Crystal & System & Theory & Remark & Mean length of the S atom's bonds to the host (in the fourth atomic layer (under a dimer row)) [Å] & Mean length of the S atom's bonds to the host (in the sixth atomic layer) [Å] & Mean length of the S atom's bonds to the host (in the ninth atomic layer) [Å] \\
\hline
H-terminated Si(001)-(2×1) under −3.0% biaxial strain & neutral S atom on Si's site, lateral cell size 2.22 nm² & r2SCAN+rVV10 & a carrier lies partly on the slab's underside & 2.39 & 2.41 & 2.41 \\